Pca2₁ Hf₀.₅Zr₀.₅O₂ with 6.25% Ga on cation sites, compensated by vacancies on 1.56% of O sites, (111) film at +2% biaxial strain, one quasi-random Hf15Zr15Ga2O63 cell, single domain, axis 1 the long one and 3 along the polarization as counted from fluorite
functional: PBEsol
remark: not checked against measurements
elastic constant C44: 69 GPa
elastic constant C55: 41 GPa
elastic constant C66: 91 GPa

Pca2₁ ZrO₂ with 3.12% Be on cation sites, compensated by vacancies on 1.56% of O sites, (001) film at 0% biaxial strain, one quasi-random Zr31BeO63 cell, single domain, axis 1 the long one and 3 along the polarization as counted from fluorite
functional: r²SCAN
remark: not checked against measurements
elastic constant C44: 77 GPa
elastic constant C55: 59 GPa
elastic constant C66: 106 GPa

polar orthorhombic (Pca21) Hf0.25Zr0.75O2 with uncompensated vacancies on 3.12% of the O sites, stress-free, one quasi-random Zr24Hf8O62 cell, single domain, axis 1 the long one and 3 along the polarization as counted from fluorite
functional: r2SCAN+rVV10
remark: not checked against measurements
elastic constant C44: 89 GPa
elastic constant C55: 92 GPa
elastic constant C66: 130 GPa

Pca2₁ Hf₀.₅Zr₀.₅O₂, (111) film at +1% biaxial strain, one quasi-random Hf16Zr16O64 cell, single domain, axis 1 the long one and 3 along the polarization as counted from fluorite
functional: LDA
remark: not checked against measurements
elastic constant C44: 89 GPa
elastic constant C55: 91 GPa
elastic constant C66: 131 GPa

Pca2₁ Hf₀.₅Zr₀.₅O₂ with 6.25% Y on cation sites, compensated by vacancies on 1.56% of O sites, (111) film at -3% biaxial strain, one quasi-random Hf15Zr15Y2O63 cell, single domain, axis 1 the long one and 3 along the polarization as counted from fluorite
functional: LDA
remark: not checked against measurements
elastic constant C44: 80 GPa
elastic constant C55: 81 GPa
elastic constant C66: 124 GPa

polar Pca2₁ phase of HfO₂ with 3.12 cat.% Al and F on 1.56% of anion sites, stress-free, one quasi-random Hf31AlO63F cell, single domain, axis 1 the long one and 3 along the polarization as counted from fluorite
functional: r2SCAN+rVV10
remark: not checked against measurements
elastic constant C44: 95 GPa
elastic constant C55: 92 GPa
elastic constant C66: 133 GPa

Pca21-phase ZrO₂ in which Ce fills adjacent cation planes normal to b in turn, on 12.5% of the cation sites, stress-free, Zr28Ce4O64 cell, single domain, axis 1 the long one and 3 along the polarization as counted from fluorite
functional: r2SCAN+rVV10
remark: not checked against measurements
elastic constant C44: 79 GPa
elastic constant C55: 79 GPa
elastic constant C66: 109 GPa

Ti-substituted Pca2₁ HfO₂, 3.12% of cation sites, stress-free, one quasi-random Hf31TiO64 cell, single domain, axis 1 the long one and 3 along the polarization as counted from fluorite
functional: r2SCAN+rVV10
remark: not checked against measurements
elastic constant C44: 98 GPa
elastic constant C55: 97 GPa
elastic constant C66: 140 GPa

La,Gd-codoped polar orthorhombic (Pca2_1) ZrO₂ with La on 3.12% and Gd on 3.12% of the cation sites and compensating vacancies on 1.56% of the O sites, stress-free, one quasi-random Zr30LaGdO63 cell, single domain, axis 1 the long one and 3 along the polarization as counted from fluorite
functional: r2SCAN+rVV10
remark: not checked against measurements
elastic constant C44: 83 GPa
elastic constant C55: 81 GPa
elastic constant C66: 112 GPa

polar Pca2₁ phase of Hf₀.₅Zr₀.₅O₂ with 6.25 cat.% V and N on 3.12% of anion sites, stress-free, one quasi-random Hf15Zr15V2O62N2 cell, single domain, axis 1 the long one and 3 along the polarization as counted from fluorite
functional: LDA
remark: not checked against measurements
elastic constant C44: 78 GPa
elastic constant C55: 60 GPa
elastic constant C66: 121 GPa

Pca2₁ ZrO₂ with 6.25% Sc on cation sites, compensated by vacancies on 1.56% of O sites, (001) film at +3% biaxial strain, one quasi-random Zr30Sc2O63 cell, single domain, axis 1 the long one and 3 along the polarization as counted from fluorite
functional: r²SCAN
remark: not checked against measurements
elastic constant C44: 69 GPa
elastic constant C55: 30 GPa
elastic constant C66: 68 GPa

Pca2₁ Hf₀.₅Zr₀.₅O₂ with 3.12% Be on cation sites, compensated by vacancies on 1.56% of O sites, (111) film at +2% biaxial strain, one quasi-random Zr16Hf15BeO63 cell, single domain, axis 1 the long one and 3 along the polarization as counted from fluorite
functional: r²SCAN
remark: not checked against measurements
elastic constant C44: 74 GPa
elastic constant C55: 47 GPa
elastic constant C66: 88 GPa